First-principles data

N on O's site near the interface of amorphous SiO2 on amorphous InGaZnO4, 0.8 Å into the amorphous InGaZnO4 from interface 1, at a site bonded to 1 Ga + 1 In + 1 Si by HSE (remark: one site in one model; one charge is only metastable; the glass itself may hold the carrier; includes a wider rearrangement of the stack; not converged with the cell's size; an unsure charge correction; this method missed its lab check) -> E(+5/+4) − E$_{V}$, with E$_{V}$ of amorphous InGaZnO$_{4}$ 3.00 eV, E$_{c}$ − E(+5/+4), amorphous InGaZnO$_{4}$ -0.37 eV, E(+5/+4) − E$_{V}$, with E$_{V}$ of amorphous SiO$_{2}$ 3.37 eV, E$_{c}$ − E(+5/+4), amorphous SiO$_{2}$ 4.10 eV